formula	space group	theory	calculated bandgap energy [eV]
Nb5MnRh4	P4/mmm, tetragonal	HISS	0.00